crystal & symmetry & method & calculated bandgap [eV] \\
\hline
LuMoN3 & Pna21 & HSE & 1.99 \\